Computed values

[a search for hops corrected in HSE06 (with a learned potential, which alone relaxed some or all structures)] rock-salt CaO: HSE06 migration barrier of interstitial Cu along the lowest-energy path = 0.134 eV
[HSE06 (on a learned potential's structures, which DFT didn't relax again where its forces were small, with any size correction from that potential's own relaxations, and in HSE06's lattice)] LiTaTeO6 [R3] (remark: here with no correction for the supercell's size): HSE06 migration barrier of interstitial Cu along the lowest-energy path = 1.731 eV
[a search for hops corrected in HSE06 (with a learned potential, which alone relaxed some or all structures)] GaFe4Y3O12 [I-42d]: HSE06 migration barrier of interstitial Cu along the lowest-energy path = 0.411 eV
[HSE06 (on a learned potential's structures, which DFT didn't relax again where its forces were small, with any size correction from that potential's own relaxations, and in HSE06's lattice)] cubic CaSiO3 perovskite: HSE06 migration barrier of interstitial Cu along the lowest-energy path = 1.085 eV
[HSE06 (on a learned potential's structures, which DFT didn't relax again where its forces were small, with any size correction from that potential's own relaxations, and in HSE06's lattice)] MoSc3N4 [P2/c] (remark: here with no correction for the supercell's size): HSE06 migration barrier of interstitial Cu along the lowest-energy path = 1.032 eV
[a search for hops corrected in HSE06 (with a learned potential, which alone relaxed some or all structures)] MgAs2O6 [P-31m], ion: Cu, by: interstitial, directions: 1: HSE06 migration barrier of interstitial Cu along the lowest-energy path = 0.08 eV
[a search for hops corrected in HSE06 (with a learned potential, which alone relaxed some or all structures)] RbPaO3 [Pm-3m]: HSE06 migration barrier of interstitial Cu along the lowest-energy path = 1.495 eV
[a search for hops corrected in HSE06 (with a learned potential, which alone relaxed some or all structures)] AlGdCaO4 [I4mm]: HSE06 migration barrier of interstitial Cu along the lowest-energy path = 0.758 eV
[HSE06 (on a learned potential's structures, which DFT didn't relax again where its forces were small, with any size correction from that potential's own relaxations, and in HSE06's lattice)] CaVSiO5 [P21/c], ion: Cu, by: interstitial, directions: 1: HSE06 migration barrier of interstitial Cu along the lowest-energy path = 1.012 eV
[HSE06 (on a learned potential's structures, which DFT didn't relax again where its forces were small, with any size correction from that potential's own relaxations, and in HSE06's lattice)] TbLiO2 [Pnma]: HSE06 migration barrier of interstitial Cu along the lowest-energy path = 0.391 eV
[HSE06 (on a learned potential's structures, which DFT didn't relax again where its forces were small, with any size correction from that potential's own relaxations, and in HSE06's lattice)] orthorhombic LaScO3 [Pnma]: HSE06 migration barrier of interstitial Cu along the lowest-energy path = 0.411 eV
[a search for hops corrected in HSE06 (with a learned potential, which alone relaxed some or all structures)] Sc2C3N6 [R-3c]: HSE06 migration barrier of interstitial Cu along the lowest-energy path = 1.352 eV
[HSE06 (on a learned potential's structures, which DFT didn't relax again where its forces were small, with any size correction from that potential's own relaxations, and in HSE06's lattice)] VMg4O5 [I4/m]: HSE06 migration barrier of interstitial Cu along the lowest-energy path = 0.26 eV
[a search for hops corrected in HSE06 (with a learned potential, which alone relaxed some or all structures)] Sr2NiWO6 [I4/m]: HSE06 migration barrier of interstitial Cu along the lowest-energy path = 0.622 eV
[a search for hops corrected in HSE06 (with a learned potential, which alone relaxed some or all structures)] Sr3SiO5 [P4/ncc]: HSE06 migration barrier of interstitial Cu along the lowest-energy path = 0.487 eV
[HSE06 (on a learned potential's structures, which DFT didn't relax again where its forces were small, with any size correction from that potential's own relaxations, and in HSE06's lattice)] MnMgO3 [R-3]: HSE06 migration barrier of interstitial Cu along the lowest-energy path = 2.459 eV
[a search for hops corrected in HSE06 (with a learned potential, which alone relaxed some or all structures)] ZrPbO3 [I4/m]: HSE06 migration barrier of interstitial Cu along the lowest-energy path = 0.415 eV
[a search for hops corrected in HSE06 (with a learned potential, which alone relaxed some or all structures)] Pd2La2O7 [Fd-3m], ion: Cu, by: interstitial, directions: 1 (remark: here with no correction for the supercell's size): HSE06 migration barrier of interstitial Cu along the lowest-energy path = 1.615 eV
[HSE06 (on a learned potential's structures, which DFT didn't relax again where its forces were small, with any size correction from that potential's own relaxations, and in HSE06's lattice)] BaSiO3 [P212121]: HSE06 migration barrier of interstitial Cu along the lowest-energy path = 0.301 eV
[HSE06 (on a learned potential's structures, which DFT didn't relax again where its forces were small, with any size correction from that potential's own relaxations, and in HSE06's lattice)] AlGaN2 [Pna21], ion: Cu, by: interstitial, directions: 1: HSE06 migration barrier of interstitial Cu along the lowest-energy path = 0.656 eV
[HSE06 (on a learned potential's structures, which DFT didn't relax again where its forces were small, with any size correction from that potential's own relaxations, and in HSE06's lattice)] MgInGaO4 [Imma], ion: Cu, by: interstitial, directions: 1: HSE06 migration barrier of interstitial Cu along the lowest-energy path = 0.425 eV
[a search for hops corrected in HSE06 (with a learned potential, which alone relaxed some or all structures)] Ga3SiCN3 [Pmn21], ion: Cu, by: interstitial, directions: 1: HSE06 migration barrier of interstitial Cu along the lowest-energy path = 0.928 eV
[a search for hops corrected in HSE06 (with a learned potential, which alone relaxed some or all structures)] TiMgN2 [R-3m], ion: Cu, by: interstitial, directions: 1 (remark: here with no correction for the supercell's size): HSE06 migration barrier of interstitial Cu along the lowest-energy path = 0.856 eV
[a search for hops corrected in HSE06 (with a learned potential, which alone relaxed some or all structures)] beta-Al2TiO5 [Cmcm]: HSE06 migration barrier of interstitial Cu along the lowest-energy path = 1.114 eV